Calculated properties

When CuPt-ordered AlAs2Ga (space group R3m) is calculated with PBEsol+D3 (remark: doubtful: it includes the strain energy of another functional's geometry), the E_f is -0.36 eV atom⁻¹.